DFT results

Calculations on the copper chromium oxide CuCr₂O₅ [C2/c] with r2SCAN+U yield a site moments (Cu) of -0.60 μB and a site moments (Cr) of 1.78 μB.
Calculations on Ti5Ta4Nb2 [P-1] with r²SCAN yield a site moments (Nb) of -0.05 μB.